Task: estimate the HSE06 (relaxed in HSE06) + transition-state theory with r2SCAN prefactors result for interstitial H in non-crystalline In-Zn oxide of metal ratio In:Zn = 1:2 (156-atom supercell, sample 5) (remark: a learned potential made the glass; the activation energy is too high, to judge by measurements).
Answer: log10 of the defect diffusivity in cm²/s, charge +1, 100 °C -18.2, log10 of the defect diffusivity in cm²/s, charge +1, 200 °C -14.5, log10 of the defect diffusivity in cm²/s, charge +1, 300 °C -12.0 and log10 of the defect diffusivity in cm²/s, charge +1, 400 °C -10.3

Task: estimate the HSE06 (relaxed in HSE06) + transition-state theory with r2SCAN prefactors result for oxygen vacancy in amorphous indium–gallium oxide (In:Ga atomic ratio 1:5) (180-atom supercell, sample 1) (remark: a learned potential made the glass; not checked against measurements).
Answer: log10 of the defect diffusivity in cm²/s, charge +2, 100 °C -23.2, log10 of the defect diffusivity in cm²/s, charge +2, 200 °C -18.7, log10 of the defect diffusivity in cm²/s, charge +2, 300 °C -15.7 and log10 of the defect diffusivity in cm²/s, charge +2, 400 °C -13.6

Q: What does HSE06 + transition-state theory with r2SCAN prefactors give for interstitial H in non-crystalline In-Zn oxide of metal ratio In:Zn = 2:1 (168-atom supercell, sample 8) (remark: a learned potential made the glass; the activation energy is too high, to judge by measurements; corrected for the glass's own relaxation)?
A: The log10 of the defect diffusivity in cm²/s, charge +1, 100 °C is -17.9, the log10 of the defect diffusivity in cm²/s, charge +1, 200 °C is -14.3, the log10 of the defect diffusivity in cm²/s, charge +1, 300 °C is -11.9 and the log10 of the defect diffusivity in cm²/s, charge +1, 400 °C is -10.3.

Q: What does HISS + transition-state theory with r2SCAN prefactors give for oxygen vacancy in 1:2:1 amorphous In-Ga-Zn oxide (In:Ga:Zn cation ratio) (171-atom supercell, sample 8) (remark: a learned potential made the glass; not checked against measurements; corrected for the glass's own relaxation)?
A: The log10 of the defect diffusivity in cm²/s, charge +2, 100 °C is -20.1, the log10 of the defect diffusivity in cm²/s, charge +2, 200 °C is -16.1, the log10 of the defect diffusivity in cm²/s, charge +2, 300 °C is -13.5 and the log10 of the defect diffusivity in cm²/s, charge +2, 400 °C is -11.8.